DFT results

monoclinic PbAu$_2$O$_2$ (space group C2/c) by DFT-r2SCAN -> magnetic moment 0.00 μB per atom
cubic K$_2$GeBr$_6$ (space group Fm-3m) by HSEsol -> volume 30.4 A^3/atom
orthorhombic Mn$_4$FeOs (space group Cmmm) by DFT-r2SCAN (remark: the magnetic order is undecided) -> largest local moment 3.60 Bohr magnetons, J$_s$ 0.00 T, abs((N_↑ − N_↓)/(N_↑ + N_↓)) at E$_F$ 0.0 %
trigonal KVTe$_2$ (space group P-3m1) by r2SCAN+rVV10 -> formation energy from the elements -0.81 eV/atom
orthorhombic Ta$_2$WBC (space group Cmcm) by DFT-r2SCAN -> formation energy from the elements -0.56 eV/atom
Li7Ge2O6F3 (space group Cmc21) by r2SCANh -> calculated minimum direct band gap 6.95 eV, volumetric mass density 3.91 g/cm³, energy above the lowest-energy combination of other phases 22 meV atom⁻¹
MnO(OH)·2H2O (space group P21) by r2SCAN+rVV10 -> formation energy from the elements -1.31 eV/atom
cubic Li$_2$CoGe (space group F-43m) by DFT-r2SCAN -> volumetric mass density 4.70 g/cm³, energy above the lowest-energy combination of other phases 117 meV atom⁻¹, cohesive energy 3.11 eV/atom, total DOS at the Fermi energy 0.32 per eV per atom
tetragonal RbCdCl$_3$ (space group P4/mmm) by r2SCAN+rVV10 -> calculated minimum direct band gap 3.83 eV
monoclinic ScZr$_3$S$_6$ (space group C2/m) by DFT-r2SCAN -> volumetric mass density 4.09 g/cm³, energy above the lowest-energy combination of other phases 9 meV atom⁻¹, cohesive energy 5.82 eV/atom, total DOS at the Fermi energy 0.48 per eV per atom
tetragonal ScNi$_2$Al$_3$ (space group P4/mmm) by DFT-r2SCAN -> shear modulus 76 GPa, E 188 GPa
Ba2AgTeO6 (space group I4/m) by DFT-r2SCAN -> volumetric mass density 6.82 g/cm³, energy above the lowest-energy combination of other phases -7 meV atom⁻¹, cohesive energy 4.51 eV/atom